First-principles data

Compound & Case & Theory & Remark & Result \\
\hline
amorphous Ga₂O₃ & Ga atom (bonded to 5 O; 3.27 Å from the defect) at an O vacancy (charge +2; the missing O was bonded to 3 Ga; nearest metals Ga at 1.7 Å, Ga at 2.0 Å, Ga at 2.8 Å, Ga at 3.3 Å and Ga at 3.3 Å) & LAK on r²SCAN geometries & such values missed their lab check; a learned potential made the glass; includes a lasting rearrangement of the glass & ⁷¹Ga quadrupole coupling C_Q (eQV_zz/h) 22.6 MHz \\
amorphous Ga-Zn oxide (Ga:Zn = 1:5) & Ga atom (bonded to 4 O and 1 H; to 4 O without the defect; 1.84 Å from the defect) at an O vacancy holding one H (charge -1; as H on metal; the missing O was bonded to 1 Ga and 3 Zn; nearest metals Ga at 1.6 Å, Zn at 1.8 Å, Zn at 2.1 Å, Zn at 2.7 Å and Ga at 3.2 Å) & r2SCAN meta-GGA & such values missed their lab check; a learned potential made the glass; metals trap two of the electrons, and in HSE06 such forms are almost never as stable as charge +1 & ⁷¹Ga quadrupole coupling C_Q (eQV_zz/h) -6.1 MHz; asymmetry ηQ of the quadrupole coupling tensor 0.65 \\
a-GaZnO (Ga:Zn = 1:1) & Ga atom (bonded to 4 O; 3.36 Å from the defect) at interstitial H (charge -1; as H on metal; nearest metals Zn at 1.6 Å, Zn at 1.8 Å, Ga at 3.1 Å, Ga at 3.2 Å and Zn at 3.3 Å) & HSE06 on r²SCAN geometries & such values missed their lab check; a learned potential made the glass; usually not the lowest form at this charge & ⁷¹Ga quadrupole coupling C_Q (eQV_zz/h) 16.9 MHz \\
a-InGaO (In:Ga = 1:5) & Ga atom (bonded to 5 O; 2.74 Å from the defect) at interstitial H (charge +1; as a hydroxyl; nearest metals Ga at 2.5 Å, In at 2.6 Å, Ga at 2.6 Å, Ga at 2.7 Å and In at 2.8 Å) & HSE06 on r²SCAN geometries & such values missed their lab check; a learned potential made the glass & ⁷¹Ga quadrupole coupling C_Q (eQV_zz/h) 9.6 MHz \\
In-Ga-Zn oxide (amorphous, 2:3:1 metal atomic ratio) & Ga atom (bonded to 5 O; 3.06 Å from the defect) at an O vacancy holding two H (charge 0; as two H on metals; the missing O was bonded to 1 In and 2 Ga; nearest metals In at 1.9 Å, Ga at 2.0 Å, Ga at 2.5 Å, Ga at 3.2 Å and Ga at 3.6 Å) & r2SCAN meta-GGA & such values missed their lab check; a learned potential made the glass; includes a lasting rearrangement of the glass & ⁷¹Ga quadrupole coupling C_Q (eQV_zz/h) 10.8 MHz; asymmetry ηQ of the quadrupole coupling tensor 0.60 \\
a-GaZnO (Ga:Zn = 5:1) & Ga atom (bonded to 5 O; to 4 O without the defect; 2.52 Å from the defect) at interstitial H (charge -1; as a hydroxyl; nearest metals Ga at 2.5 Å, Ga at 2.5 Å, Ga at 2.5 Å, Zn at 2.6 Å and Ga at 3.2 Å) & HSE06 on r²SCAN geometries & such values missed their lab check; a learned potential made the glass; metals trap two of the electrons & ⁷¹Ga quadrupole coupling C_Q (eQV_zz/h) 19.5 MHz \\
a-GaZnO (Ga:Zn = 2:1) & Ga atom (with a share of the trapped electrons; neighbours O at 1.85, 1.92 and 2.05 Å; nearest metal Zn at 2.43 Å; 1.71 Å from the defect) at an O vacancy (charge 0; the missing O was bonded to 2 Ga and 1 Zn; nearest metals Ga at 1.7 Å, Zn at 1.7 Å, Ga at 2.4 Å, Ga at 3.2 Å and Ga at 3.5 Å) & LAK on r²SCAN geometries & such values missed their lab check; a learned potential made the glass & ⁷¹Ga quadrupole coupling C_Q (eQV_zz/h) 30.5 MHz; asymmetry ηQ of the quadrupole coupling tensor 0.76 \\
In-Ga-Zn oxide (amorphous, 2:1:2 metal atomic ratio) & Ga atom (bonded to 4 O; 2.31 Å from the defect) at interstitial H (charge -1; as a hydroxyl; nearest metals Ga at 2.3 Å, Zn at 2.4 Å, In at 2.9 Å, Zn at 3.1 Å and In at 3.3 Å) & LAK on r²SCAN geometries & such values missed their lab check; a learned potential made the glass; the structure isn't a minimum in HSE06; metals trap two of the electrons, and in HSE06 such forms are almost never as stable as charge +1; includes a lasting rearrangement of the glass; the sign means little, as η is near 1 & ⁷¹Ga quadrupole coupling C_Q (eQV_zz/h) 7.1 MHz \\
amorphous Ga-Zn oxide (Ga:Zn = 1:2) & Ga atom (bonded to 5 O; 3.33 Å from the defect) at an O vacancy holding one H (charge -1; as H on metal; the missing O was bonded to 4 Zn; nearest metals Zn at 1.7 Å, Zn at 2.0 Å, Zn at 2.3 Å, Zn at 2.7 Å and Zn at 3.3 Å) & HSE06 on r²SCAN geometries & such values missed their lab check; a learned potential made the glass; it may ionize in a larger cell; metals trap two of the electrons, and in HSE06 such forms are almost never as stable as charge +1; includes a lasting rearrangement of the glass; the sign means little, as η is near 1 & ⁷¹Ga quadrupole coupling C_Q (eQV_zz/h) 25.1 MHz \\
a-InGaO (In:Ga = 1:2) & Ga atom (bonded to 4 O; 3.38 Å from the defect) at an O vacancy holding one H (charge +1; as H on metal; the missing O was bonded to 1 In and 3 Ga; nearest metals Ga at 1.9 Å, Ga at 1.9 Å, Ga at 2.2 Å, In at 2.3 Å and Ga at 3.4 Å) & HSE06 on r²SCAN geometries & such values missed their lab check; a learned potential made the glass & ⁷¹Ga quadrupole coupling C_Q (eQV_zz/h) 16.9 MHz \\
amorphous In-Ga-Zn oxide (In:Ga:Zn = 1:3:6) & Ga atom (bonded to 4 O at 1.83 to 1.86 Å), defect-free, quenched sample 8 & r²SCAN with semicore states & such values missed their lab check; a learned potential made the glass & ⁷¹Ga quadrupole coupling C_Q (eQV_zz/h) -7.8 MHz \\
In-Ga-Zn oxide (amorphous, 3:2:1 metal atomic ratio) & Ga atom (bonded to 4 O; 2.52 Å from the defect) at interstitial H (charge -1; as a hydroxyl; nearest metals Ga at 2.5 Å, In at 2.6 Å, Zn at 2.6 Å, Zn at 3.0 Å and In at 3.1 Å) & LAK on r²SCAN geometries & such values missed their lab check; a learned potential made the glass; it may ionize in a larger cell; metals trap two of the electrons, and in HSE06 such forms are almost never as stable as charge +1; includes a lasting rearrangement of the glass; the sign means little, as η is near 1 & ⁷¹Ga quadrupole coupling C_Q (eQV_zz/h) 26.9 MHz \\
a-InGaO (In:Ga = 3:1) & Ga atom (bonded to 4 O at 1.82 to 1.89 Å) (the lower in coupling of 2 such), defect-free quenched configuration #6 & r²SCAN with semicore states & such values missed their lab check; a learned potential made the glass & ⁷¹Ga quadrupole coupling C_Q (eQV_zz/h) 14.3 MHz \\
In-Ga-Zn oxide (amorphous, 1:4:1 metal atomic ratio) & Ga atom (bonded to 4 O; 3.65 Å from the defect) at interstitial H (charge +1; as a hydroxyl; nearest metals Ga at 2.4 Å, Ga at 2.4 Å, Ga at 2.7 Å, In at 3.1 Å and Ga at 3.1 Å) & HSE06 on r²SCAN geometries & such values missed their lab check; a learned potential made the glass & ⁷¹Ga quadrupole coupling C_Q (eQV_zz/h) 17.7 MHz \\
InGaZnO₄ in a low-density amorphous state at 4.75 g/cm³ & Ga atom (bonded to 5 O; to 4 O without the defect; 3.49 Å from the defect) at interstitial H (charge -1; as a hydroxyl; nearest metals Zn at 2.6 Å, Zn at 2.7 Å, In at 3.0 Å, Ga at 3.5 Å and In at 3.8 Å) & r2SCAN meta-GGA & such values missed their lab check; a learned potential made the glass; the structure isn't a minimum in HSE06; metals trap two of the electrons, and in HSE06 such forms are almost never as stable as charge +1; includes a lasting rearrangement of the glass & ⁷¹Ga quadrupole coupling C_Q (eQV_zz/h) -19.6 MHz; asymmetry ηQ of the quadrupole coupling tensor 0.38 \\
a-InGaO (In:Ga = 2:1) & Ga atom (bonded to 4 O; 3.21 Å from the defect) at an O vacancy (charge 0; the missing O was bonded to 1 In and 2 Ga; nearest metals In at 1.5 Å, Ga at 1.9 Å, In at 3.2 Å, Ga at 3.2 Å and Ga at 3.4 Å) & r2SCAN meta-GGA & such values missed their lab check; a learned potential made the glass; includes a lasting rearrangement of the glass & ⁷¹Ga quadrupole coupling C_Q (eQV_zz/h) 17.0 MHz; asymmetry ηQ of the quadrupole coupling tensor 0.82 \\